{"formula": "rutile titanium dioxide", "sg": "P4₂/mnm", "xc": "TASK", "median energy of the optical transitions [eV]": 5.941}
{"formula": "gallium vanadate (GaVO₄)", "sg": "I4̄", "xc": "HSE06+BSE", "median energy of the optical transitions [eV]": 6.654}
{"formula": "delafossite CuScO2", "sg": "R-3m", "xc": "r2SCAN", "median energy of the optical transitions [eV]": 6.239}
{"formula": "CaMgPN3", "sg": "Cm", "case": "2 + 2 superlattice", "xc": "PBEsol", "median energy of the optical transitions [eV]": 7.941}
{"formula": "ordered AlSb₀.₅As₀.₅", "sg": "Cmmm", "case": "3 + 3 superlattice", "xc": "r2SCAN", "median energy of the optical transitions [eV]": 4.283}
{"formula": "Cs2LaScCd2S6", "sg": "C2/m", "case": "1 + 1 superlattice", "xc": "PBEsol", "median energy of the optical transitions [eV]": 5.440}
{"formula": "ordered Cd₀.₅Hg₀.₅O", "sg": "P2₁/c", "case": "2 + 2 superlattice", "xc": "mBEEF", "median energy of the optical transitions [eV]": 4.880}
{"formula": "CaSb₂O₄", "sg": "C2/m", "xc": "revM06", "median energy of the optical transitions [eV]": 9.158}
{"formula": "La4Se3S3", "sg": "P-1", "case": "2 + 2 superlattice", "xc": "PBEsol", "median energy of the optical transitions [eV]": 4.730}
{"formula": "ordered Sn₀.₅Ge₀.₅Se₂", "sg": "P222₁", "case": "4 + 4 superlattice", "xc": "GW (G0W0 from r²SCAN)", "median energy of the optical transitions [eV]": 5.832}
{"formula": "cubic CaTiO3", "sg": "Pm-3m", "xc": "r2SCAN", "median energy of the optical transitions [eV]": 6.418}
{"formula": "LiBSe2", "sg": "I-42d", "xc": "HSE06", "median energy of the optical transitions [eV]": 6.860}
{"formula": "Be4CoAl", "sg": "F-43m", "xc": "HSE06", "median energy of the optical transitions [eV]": 3.037}
{"formula": "chalcopyrite CuBSe₂", "xc": "r2SCAN", "median energy of the optical transitions [eV]": 5.031}
{"formula": "ordered Mg₂Zn₀.₅Hg₀.₅As₂", "sg": "P3m1", "case": "1 + 1 superlattice", "xc": "HSEsol", "median energy of the optical transitions [eV]": 3.733}
{"formula": "Ba₂CPNI₂", "sg": "Cm", "xc": "HSE06", "median energy of the optical transitions [eV]": 7.166}
{"formula": "SrCdBiH", "sg": "P4/nmm", "xc": "HSE06", "median energy of the optical transitions [eV]": 3.483}
{"formula": "germanium-III", "xc": "TPSS", "median energy of the optical transitions [eV]": 1.907}
{"formula": "SrPbH₂O₂ClBr", "sg": "P3m1", "case": "2 + 2 superlattice", "xc": "PBEsol", "median energy of the optical transitions [eV]": 7.038}
{"formula": "BaMg₂Sb₂", "sg": "I4/mmm", "xc": "SG4", "median energy of the optical transitions [eV]": 2.690}
{"formula": "Ga2VPO8", "sg": "P-4", "case": "1 + 1 superlattice", "xc": "r2SCAN", "median energy of the optical transitions [eV]": 8.669}
{"formula": "InVO4", "sg": "I41/a", "xc": "r2SCAN", "median energy of the optical transitions [eV]": 6.272}
{"formula": "Cd2OTe", "sg": "I-42d", "xc": "r2SCAN", "median energy of the optical transitions [eV]": 3.421}
{"formula": "ordered Zn₀.₅Cd₀.₅CN₂", "sg": "R3̄m", "case": "2 + 2 superlattice", "xc": "HSE06", "median energy of the optical transitions [eV]": 8.381}
{"formula": "ordered Sn₀.₅Si₀.₅O₂", "sg": "Cmmm", "xc": "r2SCAN", "median energy of the optical transitions [eV]": 11.75}
{"formula": "CaBi2O4", "sg": "C2/m", "xc": "revM06", "median energy of the optical transitions [eV]": 8.896}
{"formula": "Al₂SeSBrCl", "sg": "Pm", "case": "1 + 1 superlattice", "xc": "HSE06+D3", "median energy of the optical transitions [eV]": 8.650}
{"formula": "aluminum arsenide (AlAs)", "sg": "P4₂/mnm", "xc": "HSE06", "median energy of the optical transitions [eV]": 5.338}
{"formula": "post-perovskite magnesium metagermanate", "sg": "Cmcm", "xc": "GW (G0W0 from r²SCAN)", "median energy of the optical transitions [eV]": 13.60}
{"formula": "Pb2H2O2ClBr", "sg": "P3m1", "xc": "HSE06+BSE", "median energy of the optical transitions [eV]": 5.539}
{"formula": "ordered CaZn₀.₅Cd₀.₅P", "sg": "P2/m", "case": "2 + 2 superlattice", "xc": "HSE12", "median energy of the optical transitions [eV]": 4.180}
{"formula": "K₆OSeS", "sg": "P3m1", "case": "1 + 1 superlattice", "xc": "CAM-B3LYP", "median energy of the optical transitions [eV]": 10.15}